{"formula": "CdAt₂", "sg": "R3̄m", "xc": "r2SCAN+D3(BJ)", "volume [Å³ per atom]": 39}
{"formula": "half-Heusler LiZnAs", "case": "(110)-oriented surface, 8.3-Å-thick slab", "experiment": "bulk LiZnAs (F-43m): band gap 1.51 eV", "xc": "PBEsol", "theoretical band gap [eV]": 0.9}
{"formula": "Ca₂PtPd₃Al₄", "sg": "P4̄m2", "case": "neutral Pd-on-Pt antisite, 40-atom simulation cell, with respect to the elemental phases", "xc": "PBEsol", "formation energy [eV]": 0.5}
{"formula": "Ni₅GeAs", "sg": "P4/mmm", "xc": "r²SCAN", "lattice constant a [Å]": 3.630, "lattice constant c [Å]": 6.330}
{"formula": "Pb₄SnTe₅", "sg": "Immm", "case": "(100)-oriented surface, 6.8-Å-thick slab", "xc": "r²SCAN", "mean distance to the nearest neighbour [Å]": 3.161, "distance between the film's outermost nuclei [Å]": 4.558, "shortest distance between two atoms [Å]": 3.074}
{"formula": "Rh₅Ge₇", "sg": "I4mm", "case": "neutral vacancy on the Rh sublattice (5-fold site), 36-atom simulation cell", "xc": "HSE03", "remark": "doubtful: the average over energy may be far from the value at the Fermi level itself, and can even change the other way", "density of states within about 0.4 eV of the Fermi level [states/eV per atom]": 0.369}
{"formula": "TiCoAl", "sg": "Cmcm", "case": "neutral Ti-on-Al antisite, 36-atom simulation cell, with respect to the elemental phases", "xc": "r2SCAN+rVV10", "formation energy [eV]": 0.9}
{"formula": "Ti4Rh3Co", "sg": "P4/mmm", "case": "Hf substituting for Ti (13-fold site), 1 in 16", "xc": "r²SCAN", "remark": "doubtful", "net spin moment of the cell [μB]": 1.988}
{"formula": "Mg8LaZn4", "sg": "I4/mmm", "case": "In substituting for Zn (site 1 of 2), 1 in 16", "xc": "LDA", "remark": "doubtful", "density of states within about 0.4 eV of the Fermi level [states/eV per atom]": 0.301}
{"formula": "HfPt₂Cu", "sg": "Pmmn", "xc": "r²SCAN", "formation energy [eV per atom]": -0.9}
{"formula": "Sr₂Au₄InSi₃", "sg": "P4̄m2", "case": "Pt-on-Au substitution (site 1 of 3), dopant: Pt, 25%", "xc": "WC", "density of states within about 0.4 eV of the Fermi level [states/eV per atom]": 0.425}
{"formula": "WIrCo₂", "sg": "Ama2", "case": "Mn-on-Co substitution (next to 6 Co, 2 Ir and 4 W), substituted fraction x = 1/16", "xc": "r²SCAN", "density of states within about 0.4 eV of the Fermi level [states/eV per atom]": 0.569, "spin polarisation near the Fermi level [%]": 0.42, "largest spin moment on one atom [μB]": 3.203}
{"formula": "Ti₃FeRh₂", "sg": "P4/mmm", "case": "(101)-oriented surface, 8.4-Å-thick slab", "xc": "HISS", "density of states within about 0.2 eV of the Fermi level [states/eV per atom]": 0.378}
{"formula": "MnIn₂S₂Se₂", "sg": "Cm", "case": "Fe-on-Mn substitution, substituted fraction x = 1/4", "xc": "PET-OMat-S (machine-learned potential)", "remark": "doubtful: it relaxed to a cell whose proportions differ from the given one's by over 8%", "substitution energy [eV]": 0.9}
{"formula": "In₂B₅N₇", "sg": "Cm", "case": "Cd-on-In substitution (site 2 of 2), dopant: Cd, 25%", "xc": "LDA", "theoretical gap between filled and empty levels [eV]": 0.000}
{"formula": "Mo₃B₂", "sg": "P4/mbm", "xc": "r2SCAN+SOC", "density of states within about 0.4 eV of the Fermi level [states/eV per atom]": 0.486}